Computed values

1. Sr2NiAg [P63/mmc], on the lattice of Sr2NiCu: r2SCAN bulk modulus 39 GPa